Calculated properties

compound & case & theory & remark & relative energy with respect to the monoclinic phase [meV per formula unit] \\
\hline
antipolar o-HfO$_{2}$ (Pbca) with Sn substituted at 37.5% of the cation sites & no applied stress, one SQS realization with cell contents Hf$_{20}$Sn$_{12}$O$_{64}$ & DFT-PBEsol & not checked against measurements; the monoclinic phase is strongly distorted & 47.6 \\